We ran PBEsol on HSE06 geometries on Hg on Ga's site in beta-Ga2O3 (C2/m) (charge 0, spin 1/2, on the Ga site with 6 O at a mean 2.00 Å, about C1 symmetry, nucleus: Hg with 6 O at 2.10 to 2.40 Å, part of the defect and with the most spin) (remark: the isotropic part lacks core polarization) and found that its ¹⁹⁹Hg isotropic hyperfine coupling constant A$_{iso}$ is -761 MHz and its anisotropic ¹⁹⁹Hg hyperfine constant b (A∥ = a + 2b) is -148 MHz.